Calculated properties

r²SCAN ΔSCF on r²SCAN+rVV10 geometries run on a-SiO2 functionalized with OH at 4.1 groups/nm², N atom (in C16H41HfN4; bonded to 2 C and Hf; N-C 1.45 to 1.46 Å, N-Hf 2.08 Å; one of 2 alike) of reacted Hf(NEt2)4 (turned into C16H41HfN4 (with H from the slab, on O)), surface coverage 0.34 nm⁻² (remark: not checked against measurements; one small patch, and a learned potential made the glass; the surface is metastable, as it has a lower form; other products may be lower) finished: core-level N 1s binding-energy shift (relative to N bonded to 2 C and Hf in gaseous Hf(NEt2)4) = -0.15 eV, initial-state part of the N 1s shift (relative to N bonded to 2 C and Hf in gaseous Hf(NEt2)4) = 0.26 eV
rev-vdW-DF2 run on bare La2O3(0001) in its hexagonal polymorph, ordered monolayer of the alcohol C8H18O (R-OH → RO* + H*, R = octyl, H* on a surface anion), molecular coverage 3.74 nm⁻², 2 per periodic cell (remark: not checked against measurements; includes a rearrangement of the surface) finished: reaction energy per molecule (from the uncoated surface and the gas, negative if favourable) = -1.76 eV, reaction energy per area (from the uncoated surface and the gas, negative if favourable) = -6.6 eV/nm²
B2GP-PLYP-D3(BJ)//ωB97X-D3(BJ) run on gas-phase dissociative electron attachment e⁻ + SnF(hmds) → Sn(hmds) + F⁻, hmds: bis(trimethylsilyl)amido (remark: not checked against measurements) finished: thermochemical threshold energy at 0 K = 1.88 eV
a mean-field microkinetic model on rev-vdW-DF2 (worse than guessing on published processes) run on thermal ALD of NiSi2 from Ni(EtCp)2 first and SiH3N(CH3)2 second, on an Si-terminated NiSi2(111) surface, doses: 10 Pa for 2 s then 100 Pa for 10 s, with 5 s purges (remark: this model missed its lab check; growth from the precursor alone may be false; the model has no sink for the precursor's carbon, so any that stays limits growth; saturation is unsure, as dense layers rebuild the surface; unlimited, CVD-like growth from an endless supply of gas, with solid C favoured; the amount may depend on the film's assumed reach) finished: net Ni growth per cycle (300 °C) = 130 atoms/nm², net Si growth per cycle (300 °C) = 270 atoms/nm²